Within DFT (PBEsol), a substitutional Co impurity at the Ni site (8-fold site) in monoclinic Ni3Sb2As2 in P21/c (sublattice concentration 1/12) is found to have a density of electronic states g(E) within roughly 0.4 eV on either side of the Fermi level of 0.521 states/eV per atom.
tetragonal SrAlGa5 in P4mm was studied in DFT (PBEsol) (remark: doubtful: the cell and its end members may not have kept one structure), where its SrGa6–SrAl6 mixing energy (P4/mmm endmembers as reference) equals 7.103 meV atom⁻¹.
InGaWO6 in P-421m was studied in HSE06 hybrid DFT, where its cell volume per atom equals 11.3 Å^3/atom.
A neutral N vacancy (5-fold site) in cubic ScZr6N8 in Fm-3m (calculated in a cell of 30 atoms) was studied in MS-PBEl, where its density of electronic states g(E) within roughly 0.4 eV on either side of the Fermi level equals 0.192 states/eV per atom.
Within HSE06 hybrid DFT, a (100)-oriented tetragonal U2Pt2In surface in P4/mbm (7.7 Å thick layer) (remark: not the ground state; doubtful: it includes the strain energy of another functional's geometry) is found to have a surface energy γ of 1.66 J m⁻².
Within MACE-MPA-0 (machine-learned potential), Zr3TiVN5 in Imm2 (remark: not the ground state; without LO-TO splitting) is found to have a highest-frequency Γ mode without LO–TO splitting of 544 cm-1.
A substitutional S impurity at the O site in montroydite (HgO) (sublattice concentration 1/16) was studied in r2SCAN+D3(BJ), where its lattice parameter along the a axis equals 6.688 Å, its lattice constant b equals 5.588 Å, its unit-cell parameter c equals 3.600 Å, its average nearest-neighbor distance at the 2-coordinate dopant site equals 2.308 Å and its relative variation of the volume per atom equals 3.501 %.
Within HSE06 hybrid DFT, trigonal CaAg2S2 in P-3m1 is found to have a calculated E_g^dir of 1.841 eV.